Simulation summary

PBEsol ΔSCF on r2SCAN geometries predicts that C on Si's site next to interstitial H in beta-Si3N4 (P63/m) (charge -3, atom: N with 1 C at 1.53 Å and 2 Si at 1.69 to 1.74 Å, 1.5 Å from the defect) (remark: such values missed their lab check) has a N 1s binding energy shift with respect to the corresponding site in the pristine bulk of -1.23 eV and a N 1s core-level binding energy shift relative to the average over N sites in the perfect crystal of -1.52 eV. HSE06 ΔSCF on r2SCAN+rVV10 geometries predicts that an N atom (bonded to C and N, and to Hf of the surface) of intact adsorbed 1,2,4-triazole on hydroxylated monoclinic HfO₂(-111) surface (2.3 terminal OH/nm², 2.3 bridging OH/nm²) (adsorbate coverage of 0.76 per nm²) (remark: not checked against measurements) has a core-level N 1s binding-energy shift (relative to N bonded to C and N in gaseous triazole) of -0.35 eV. r2SCAN ΔSCF on HSE06 geometries predicts that an N atom (bonded to 3 Si at 1.70 to 1.73 Å; 3.8 Å into the amorphous Si3N4 from the interface) in a stack of Si3N4 on Si(001) (remark: atoms' shifts narrowly missed their lab check; one small model of the interface) has a N 1s chemical shift from the average binding energy in the bulk-like region of the amorphous Si₃N₄ of -0.42 eV. PBEsol ΔSCF on r2SCAN+rVV10 geometries predicts that an N atom (in C10H23MoN3; bonded to C and Mo; accepting an H bond from O; one of 2 alike) of the adsorbed product of the step O-Mo(NtBu)2(NMe2)* + O → O-Mo(NtBu)2(NMeCH2)* + OH (earlier: Mo(NtBu)2(NMe2)2 binds at O-H and loses NMe2 as HNMe2) on hydroxylated α-cristobalite SiO₂(101) (single silanols, 4.9 OH/nm²) (adsorbate coverage of 0.61 per nm²) (remark: not checked against measurements; the product may have lower forms) has a core-level N 1s binding-energy shift (relative to N bonded to C and Mo in gaseous Mo(NtBu)2(NMe2)2) of 0.61 eV. r2SCAN ΔSCF on r2SCAN+rVV10 geometries gives an N atom (bonded to 2 H and C, and to Al of the surface) of intact adsorbed tBuNH2 on pristine NiAl (110) facet (adsorbate coverage of 1.08 per nm²) (remark: not checked against measurements) a core-level N 1s binding-energy shift (relative to N bonded to 2 H and C in gaseous tBuNH2, after adding the adsorbate-free surface's work function) of 0.16 eV, an initial-state part of the N 1s shift (relative to N bonded to 2 H and C in gaseous tBuNH2, after adding the adsorbate-free surface's work function) of 2.93 eV and a final-state (screening) part of the N 1s shift (relative to N bonded to 2 H and C in gaseous tBuNH2, after adding the adsorbate-free surface's work function) of -2.77 eV. HSE06 ΔSCF on r2SCAN geometries predicts that the N–Ge complex (Nᵢ–Ge_Si) in diamond cubic silicon (charge -1, atom: N with 2 Si at 1.64 Å, part of the defect) (remark: such values missed their lab check; one k-point can split like atoms by about 0.3 eV) has a N 1s XPS chemical shift vs. N on the Si site (q = -1) of -2.52 eV. HSE06 ΔSCF on r2SCAN+rVV10 geometries predicts that an N atom (bonded to 2 C and Hf; one of 2 alike) of intact adsorbed Hf(NMe2)4 on bare monoclinic ZrO2(-111) (coverage 0.75 per nm²) (remark: not checked against measurements) has a N 1s XPS chemical shift vs. N bonded to 2 C and one Hf in gaseous tetrakis(dimethylamido)hafnium of -0.76 eV. RPBE ΔSCF on r2SCAN+rVV10 geometries predicts that an N atom (in H3N2; bonded to 2 H and N, and to Ru of the surface) of the adsorbed product of the step N2H4 → NHNH2* + H* (N2H4 dissociates at a bond to H) on Ru(0001) slab with an ordered (2×2) overlayer of O adatoms in threefold hcp positions (¼ monolayer) (adsorbate coverage of 0.99 per nm²) (remark: not checked against measurements; the product may have lower forms) has a binding-energy shift ΔE_B of the N 1s level from that of N bound to 2 H and one N in gaseous N₂H₄ after addition of the adsorbate-free surface's work function φ of -0.30 eV. r2SCAN ΔSCF gives the vacancy–Ge complex (V_N–Ge_Al) in wurtzite aluminum nitride (charge +2, atom: N with 3 Al at 1.91 to 1.93 Å and 1 Ge at 1.92 Å, 1.9 Å from the defect) (remark: such values missed their lab check) a ΔE_B(N 1s) relative to the perfect crystal of 1.29 eV, an initial-state N 1s binding-energy shift with respect to the pristine crystal of 1.64 eV and a final-state term of the N 1s CLS (referenced to the defect-free bulk) of -0.35 eV. r2SCAN ΔSCF on r2SCAN+rVV10 geometries gives an N atom (in C11H24N3Zr; bonded to 2 C and Zr, and to Ga of the surface) of reacted ZrCp(NMe2)3 (turned into C11H24N3Zr (with H from the slab, on Ga and O)) on amorphous InGaZnO4 with 6.9 OH per nm² (coverage 0.86 per nm²) (remark: not checked against measurements; one small patch, and a learned potential made the glass; the surface is metastable, as it has a lower form; other products may be lower) a shift in N 1s binding energy from that of N bonded to 2 C and Zr in tris(dimethylamido)cyclopentadienylzirconium vapour of 0.76 eV, an initial-state part of the N 1s shift (relative to N bonded to 2 C and Zr in gaseous ZrCp(NMe2)3) of 1.60 eV and a final-state (screening) part of the N 1s shift (relative to N bonded to 2 C and Zr in gaseous ZrCp(NMe2)3) of -0.84 eV. HSE06 ΔSCF on r2SCAN geometries gives the vacancy–B complex (V_O–B_Si) in sinoite (disilicon dinitride oxide) (charge -1, atom: N with 1 B at 1.50 Å and 2 Si at 1.73 Å, 1.5 Å from the defect) (remark: such values missed their lab check) a ΔE_B(N 1s) relative to the perfect crystal of -0.59 eV. r2SCAN ΔSCF on r2SCAN+rVV10 geometries gives an N atom (in N2; bonded to N) of reacted N2O (split into N2 (on Mo) and O (on Mo)) on p(2×1)-O/Mo(110) (0.5 ML, threefold hollow) (adsorbate coverage of 0.89 per nm²) (remark: not checked against measurements; other products may be lower) a core-level N 1s binding-energy shift (relative to N bonded to N and O in gaseous N2O, after adding the adsorbate-free surface's work function) of -8.51 eV, an initial-state part of the N 1s shift (relative to N bonded to N and O in gaseous N2O, after adding the adsorbate-free surface's work function) of -2.87 eV and a final-state (screening) part of the N 1s shift (relative to N bonded to N and O in gaseous N2O, after adding the adsorbate-free surface's work function) of -5.64 eV.